Computed values

Task: estimate the r²SCAN+rVV10, from the Fermi surface result for PbSe₂Ta (P6̄m2, no. 187).
Answer: direction-averaged plasma frequency 4.00 eV

Q: What does HSE06 give for CaCd₇O₈ (P6̄m2, no. 187)?
A: The calculated bandgap energy is 1.4 eV.

Task: estimate the r²SCAN+rVV10, from the optical spectrum result for HfTiN2 (P4/mmm).
Answer: Drude plasma frequency 7.96 eV

Q: What does r²SCAN+rVV10 give for Ga₄Sb₂SeSn(211) surface (I4̄, no. 82)?
A: The surface energy per unit area is 0.7 J/m².

Q: What does HSE06 give for Cs₃ErS₃ (C2/m, no. 12) (remark: 4f levels left out)?
A: The calculated bandgap energy is 3.5 eV.

Q: What does DD-RSH-CAM with spin-orbit coupling give for CuGaSe₄Sn (I4̄, no. 82)?
A: The calculated DD-RSH-CAM direct–fundamental gap difference E_g,dir − E_g is 0.00 eV.

Q: What does HSEsol give for Zn2Si2As3P (C2)?
A: The calculated bandgap energy is 1.7 eV.

Q: What does HSE06 give for BNdO₅Si (P3₁, no. 144) (remark: 4f levels left out)?
A: The calculated minimum vertical gap between the valence and conduction bands is 7.26 eV and the bandgap calculated with spin–orbit coupling (SOC) is 7.19 eV.

Q: What does r2SCAN give for Sc2N (R-3m)?
A: The mean interband contribution to Im ε between 800 and 2500 nm is 17.6, the mean absorption cross section per unit volume of a small sphere in water at wavelengths from 700 to 1350 nm is 7.9 μm² per μm³ and the mean absorption cross section per unit volume of a small sphere in water at wavelengths from 400 to 700 nm is 27.0 μm² per μm³.

Q: What does r2SCAN give for Ca4GeN4 (P-1)?
A: The net spin moment is 0.0 μB/atom.

Q: What does r²SCAN+rVV10 give for C₂K₂O₄(111) surface (Pbam, no. 55)?
A: The ionization energy is 5.1 eV.

Q: What does r2SCAN give for CaGe₂LiNi₂ (P3̄m1, no. 164)?
A: The modulus of rigidity (G) is 45 GPa and the Young's modulus of elasticity is 113 GPa.